First-principles data

## tetragonal MnCoAl$_5$ in P4/mmm, transition: Curie
r2SCAN disordered spins results
Curie temperature T$_C$ in the mean-field approximation from the spin-disordered state: 519 K